Computed values

| compound | symmetry | functional | result |
|---|---|---|---|
| CuMgRhF<sub>6</sub> | P4<sub>2</sub>nm | r²SCAN + spin-orbit coupling | valence-band spin splitting 9 meV; spin splitting of the conduction band 0.00 meV |
| rhenium trichloride | R-3m | r²SCAN + spin-orbit coupling | valence-band spin splitting 0.00 meV; VB spin-splitting coefficient α 0.00 eV Å; spin splitting of the conduction band 0.00 meV; conduction band spin splitting parameter α<sub>c</sub> 0.00 eV Å |
| Ba<sub>6</sub>P<sub>2</sub>NBr<sub>3</sub> | C2/m | r²SCAN + spin-orbit coupling | valence-band spin splitting 0.00 meV; VB spin-splitting coefficient α 0.00 eV Å; spin splitting of the conduction band 0.00 meV; conduction band spin splitting parameter α<sub>c</sub> 0.00 eV Å |
| Bi<sub>3</sub>O<sub>4</sub>Br | Pnna | r²SCAN + spin-orbit coupling | valence-band spin splitting 0.00 meV; VB spin-splitting coefficient α 0.00 eV Å; spin splitting of the conduction band 0.00 meV; conduction band spin splitting parameter α<sub>c</sub> 0.00 eV Å |
| AgS<sub>2</sub> | Cc | r²SCAN + spin-orbit coupling | valence-band spin splitting 33 meV; spin splitting of the conduction band 0.00 meV |
| Tl<sub>3</sub>La<sub>2</sub>YS<sub>6</sub> | C2/m | r²SCAN + spin-orbit coupling | valence-band spin splitting 0.00 meV; VB spin-splitting coefficient α 0.00 eV Å; spin splitting of the conduction band 0.00 meV; conduction band spin splitting parameter α<sub>c</sub> 0.00 eV Å |
| CsK<sub>2</sub>BO<sub>3</sub> | Pmmn | r²SCAN + spin-orbit coupling | valence-band spin splitting 0.00 meV; VB spin-splitting coefficient α 0.00 eV Å; spin splitting of the conduction band 0.00 meV; conduction band spin splitting parameter α<sub>c</sub> 0.00 eV Å |
| MgTiRhAl | F-43m | r²SCAN + spin-orbit coupling | valence-band spin splitting 0.00 meV; VB spin-splitting coefficient α 0.06 eV Å; spin splitting of the conduction band 0.00 meV |
| Na6HgF8 | Fm-3m | r²SCAN + spin-orbit coupling | valence-band spin splitting 0.00 meV; VB spin-splitting coefficient α 0.00 eV Å; spin splitting of the conduction band 0.00 meV; conduction band spin splitting parameter α<sub>c</sub> 0.00 eV Å |
| SrAs<sub>4</sub> | P4<sub>1</sub>2<sub>1</sub>2 | r²SCAN + spin-orbit coupling | valence-band spin splitting 53 meV; spin splitting of the conduction band 6 meV |
| LiTl<sub>2</sub>CuSe<sub>2</sub> | Ibam | r²SCAN + spin-orbit coupling | valence-band spin splitting 0.00 meV; VB spin-splitting coefficient α 0.00 eV Å; spin splitting of the conduction band 0.00 meV; conduction band spin splitting parameter α<sub>c</sub> 0.00 eV Å |
| Ba<sub>5</sub>Se<sub>4</sub>S | Immm | r²SCAN + spin-orbit coupling | valence-band spin splitting 0.00 meV; VB spin-splitting coefficient α 0.00 eV Å; spin splitting of the conduction band 0.00 meV; conduction band spin splitting parameter α<sub>c</sub> 0.00 eV Å |
| platinum disulfide | R-3m | r²SCAN + spin-orbit coupling | valence-band spin splitting 0.00 meV; VB spin-splitting coefficient α 0.00 eV Å; spin splitting of the conduction band 0.00 meV; conduction band spin splitting parameter α<sub>c</sub> 0.00 eV Å |
| Y3MgAlS7 | P63 | r²SCAN + spin-orbit coupling | valence-band spin splitting 5 meV; VB spin-splitting coefficient α 0.12 eV Å; spin splitting of the conduction band 13 meV |
| MgSc<sub>2</sub>F<sub>8</sub> | C2/m | r²SCAN + spin-orbit coupling | valence-band spin splitting 0.00 meV; VB spin-splitting coefficient α 0.00 eV Å; spin splitting of the conduction band 0.00 meV; conduction band spin splitting parameter α<sub>c</sub> 0.00 eV Å |
| NaCdP | Pnma | r²SCAN + spin-orbit coupling | valence-band spin splitting 0.00 meV; VB spin-splitting coefficient α 0.00 eV Å; spin splitting of the conduction band 0.00 meV; conduction band spin splitting parameter α<sub>c</sub> 0.00 eV Å |